Relaxed structures from a DFT study of the etch step HCl(g) → Cl (on 1 Ga) + H (on 1 P) (HCl splitting its H-Cl bond, starting over Ga and P) on bare GaP(110)

They can include metastable forms and reference structures, such as a clean host or a free molecule. Learned potentials proposed many of the starting structures, and made any amorphous part.

A slab (ClGa30HP30), relaxed in r2SCAN+rVV10 with the first 24 atoms held:
62
Lattice="11.5331 0 0 0 10.8735 0 0 0 25" pbc="T T F"
P 1.923 1.507 6
P 5.767 1.509 6
P 9.61 1.507 6
P 1.922 6.945 6.001
P 5.767 6.945 6
P 9.611 6.945 6.001
Ga 0 0.376 6.609
Ga 3.845 0.375 6.609
Ga 7.688 0.375 6.609
Ga 0 5.812 6.609
Ga 3.845 5.813 6.609
Ga 7.689 5.813 6.609
Ga 1.923 2.694 8.055
Ga 5.767 2.695 8.055
Ga 9.611 2.694 8.055
P 0 4.058 8.123
P 3.844 4.06 8.124
P 7.689 4.06 8.124
Ga 1.922 8.131 8.055
Ga 5.767 8.131 8.055
Ga 9.611 8.131 8.055
P 0 9.496 8.125
P 3.844 9.496 8.125
P 7.689 9.496 8.125
Ga 0.001 0.001 10.048
Ga 7.688 0.001 10.048
P 1.922 1.38 10.045
P 5.766 1.38 10.047
P 9.611 1.379 10.046
Ga 3.845 5.439 10.045
Ga 7.689 5.441 10.045
Ga 11.531 5.44 10.043
P 1.921 6.817 10.046
P 5.766 6.819 10.046
P 9.61 6.821 10.046
Ga 3.845 0 10.051
Ga 1.918 2.693 12.033
Ga 5.767 2.692 12.037
Ga 9.612 2.697 12.032
P -0.001 4.062 11.963
P 3.843 4.052 11.961
P 7.689 4.057 11.962
Ga 1.926 8.132 12.033
Ga 5.763 8.131 12.038
Ga 9.612 8.136 12.036
P 0.002 9.498 11.975
P 3.844 9.496 11.968
P 7.687 9.496 11.973
Ga 0 0.381 13.492
Ga 7.686 0.376 13.491
Ga 3.848 5.801 13.477
Ga 7.696 5.804 13.479
Ga 11.532 5.81 13.483
Ga 3.834 0.311 13.565
P 1.918 1.521 14.081
P 5.762 1.508 14.084
P 9.608 1.513 14.092
P 1.928 6.936 14.088
P 5.771 6.93 14.088
P 9.612 6.944 14.093
Cl 3.815 9.715 15.912
H 4.156 10.803 16.51

A slab (ClGa30HP30), relaxed in r2SCAN+rVV10 with the first 24 atoms held:
62
Lattice="11.5331 0 0 0 10.8735 0 0 0 25" pbc="T T F"
P 1.923 1.507 6
P 5.767 1.509 6
P 9.61 1.507 6
P 1.922 6.945 6.001
P 5.767 6.945 6
P 9.611 6.945 6.001
Ga 0 0.376 6.609
Ga 3.845 0.375 6.609
Ga 7.688 0.375 6.609
Ga 0 5.812 6.609
Ga 3.845 5.813 6.609
Ga 7.689 5.813 6.609
Ga 1.923 2.694 8.055
Ga 5.767 2.695 8.055
Ga 9.611 2.694 8.055
P 0 4.058 8.123
P 3.844 4.06 8.124
P 7.689 4.06 8.124
Ga 1.922 8.131 8.055
Ga 5.767 8.131 8.055
Ga 9.611 8.131 8.055
P 0 9.496 8.125
P 3.844 9.496 8.125
P 7.689 9.496 8.125
P 1.917 1.374 10.038
P 5.761 1.382 10.044
P 9.616 1.367 10.039
Ga 0.005 5.436 10.049
Ga 3.828 5.442 10.04
Ga 7.706 5.449 10.033
P 5.767 6.803 10.029
Ga 7.685 0.003 10.056
P 1.918 6.827 10.057
P 9.619 6.827 10.053
Ga 0.005 10.859 10.06
Ga 3.837 10.872 10.063
P 3.83 4.026 11.936
P 7.693 4.028 11.919
Ga 5.734 8.223 11.914
Ga 9.627 2.671 12.025
P 0.011 4.041 11.954
Ga 9.612 8.149 12.038
Ga 1.95 8.155 12.044
P 0.007 9.504 12.009
P 7.69 9.518 12.007
P 3.832 9.562 12.002
Ga 1.921 2.63 12.059
Ga 5.759 2.654 12.061
Ga 0.035 0.402 13.538
Ga 7.67 0.428 13.531
Ga 3.643 5.703 13.485
Ga 7.863 5.7 13.467
Ga 0.001 5.773 13.479
P 5.758 6.701 13.79
Ga 3.874 0.155 13.887
P 1.95 1.517 14.111
P 9.622 1.528 14.092
P 5.765 1.555 14.105
P 1.872 6.961 14.137
P 9.639 6.951 14.123
H 5.746 7.579 14.897
Cl 4.005 9.605 15.587
